DFT results

ordered Mg0.5Zn0.5O (Pmc21, #26), Al interstitial, an ordered alloy, with the pure elements as reservoirs by HSE (remark: a lower state may be missing; not checked against measurements) → defect formation energy at mid-gap -1.71 eV, defect charge state q (EF at midgap) 3 e, defect formation energy of the +3 charge state for EF at the valence band edge -7.51 eV, defect formation energy of the +1 charge state for EF at the valence band edge -1.05 eV
Si2CN4 (Aea2, #41), Pt dopant on a Si site, with the pure elements as reservoirs by r2SCAN with HSE06 band edges (remark: not checked against measurements) → defect formation energy at mid-gap 7.36 eV, defect charge state q (EF at midgap) -1 e
Al7BN8 (Cm, #8), Ca dopant on an Al site, an ordered alloy, on the 4b site with 4 N neighbours at a mean 1.90 Å, with the pure elements as reservoirs by rev-vdW-DF2 with HSE06 band edges (remark: a lower state may be missing; not converged with the cell's size; not checked against measurements) → defect formation energy at mid-gap 2.82 eV, defect charge state q (EF at midgap) -1 e
ordered GeSe0.75S0.25 (P-1, #2), P dopant on a S site, an ordered alloy, with the pure elements as reservoirs by rev-vdW-DF2 with HSE06 band edges (remark: not checked against measurements) → defect formation energy at mid-gap 0.95 eV, defect charge state q (EF at midgap) -1 e
ordered Ga0.5Al0.5Sb (P-4m2, #115), C interstitial, an ordered alloy, with the pure elements as reservoirs by HSE (remark: a lower state may be missing; not checked against measurements) → defect formation energy at mid-gap 4.33 eV, defect charge state q (EF at midgap) 0.00 e, defect formation energy of the +1 charge state for EF at the valence band edge 4.21 eV, defect formation energy of the 0 charge state for EF at the valence band edge 4.33 eV, defect formation energy of the -1 charge state for EF at the valence band edge 5.15 eV, defect formation energy of the -2 charge state for EF at the valence band edge 6.10 eV
rhombohedral LaAlO3, As interstitial, with the pure elements as reservoirs by HSE (remark: a lower state may be missing; not checked against measurements) → defect formation energy at mid-gap 8.45 eV, defect charge state q (EF at midgap) 1 e, defect formation energy of the +3 charge state for EF at the valence band edge 0.74 eV, defect formation energy of the +1 charge state for EF at the valence band edge 5.71 eV, defect formation energy of the -1 charge state for EF at the valence band edge 13.64 eV
YAl3N4 (Cm), Er on Y's site, an ordered alloy, with the pure elements as reservoirs by r2SCAN with HSE06 band edges (remark: the guest's 4f shell is frozen; not checked against measurements) → defect formation energy at mid-gap -0.20 eV, defect charge state q (EF at midgap) 0.00 e
orthorhombic Sb2Se3, F interstitial, with the pure elements as reservoirs by HSE (remark: a lower state may be missing; not checked against measurements) → defect formation energy at mid-gap -2.27 eV, defect charge state q (EF at midgap) -1 e, defect formation energy of the +1 charge state for EF at the valence band edge -2.46 eV, defect formation energy of the -1 charge state for EF at the valence band edge -1.54 eV
Ga7AlAs8 (F-43m), W on Al's site, an ordered alloy, with the pure elements as reservoirs by HSE (remark: a hybrid suits this metal reservoir poorly; not checked against measurements) → defect formation energy at mid-gap 3.89 eV, defect charge state q (EF at midgap) 1 e, defect formation energy of the +1 charge state for EF at the valence band edge 3.15 eV, defect formation energy of the 0 charge state for EF at the valence band edge 4.10 eV, defect formation energy of the -1 charge state for EF at the valence band edge 5.50 eV
ordered In0.5Al0.5P (P-4m2, #115), Er dopant on an In site, with the pure elements as reservoirs by r2SCAN with HSE06 band edges (remark: the guest's 4f shell is frozen; not checked against measurements) → defect formation energy at mid-gap -1.12 eV, defect charge state q (EF at midgap) 0.00 e
Aurivillius-phase SrBi2Ta2O9 (Cmc21, #36), Mg dopant on a Bi site, with the pure elements as reservoirs by r2SCAN with HSE06 band edges (remark: not checked against measurements) → defect formation energy at mid-gap -1.85 eV, defect charge state q (EF at midgap) -1 e
orthorhombic PbZrO3, Mn dopant on a Zr site, with the pure elements as reservoirs by HSE (remark: a hybrid suits this metal reservoir poorly; not checked against measurements) → defect formation energy at mid-gap 5.12 eV, defect charge state q (EF at midgap) -1 e, defect formation energy of the 0 charge state for EF at the valence band edge 5.89 eV, defect formation energy of the -1 charge state for EF at the valence band edge 7.08 eV, defect formation energy of the -2 charge state for EF at the valence band edge 9.05 eV
cubic ZnTe, Mn dopant on a Zn site, with the pure elements as reservoirs by HSE (remark: a hybrid suits this metal reservoir poorly; not checked against measurements) → defect formation energy at mid-gap -0.61 eV, defect charge state q (EF at midgap) 0.00 e, defect formation energy of the 0 charge state for EF at the valence band edge -0.61 eV
ordered In0.25Al0.75As (P-43m, #215), Ga dopant on an Al site, an ordered alloy, with the pure elements as reservoirs by rev-vdW-DF2 with HSE06 band edges (remark: not checked against measurements) → defect formation energy at mid-gap 0.40 eV, defect charge state q (EF at midgap) 0.00 e
luzonite Ga0.75Al0.25As, K dopant on a Ga site, an ordered alloy, with the pure elements as reservoirs by rev-vdW-DF2 with HSE06 band edges (remark: not converged with the cell's size; not checked against measurements) → defect formation energy at mid-gap 2.88 eV, defect charge state q (EF at midgap) -2 e
cubic Sc2O3, Sr dopant on a Sc site, on the 8a site with 6 O neighbours at a mean 2.12 Å, with the pure elements as reservoirs by r2SCAN with HSE06 band edges (remark: a lower state may be missing; not checked against measurements) → defect formation energy at mid-gap 3.66 eV, defect charge state q (EF at midgap) -1 e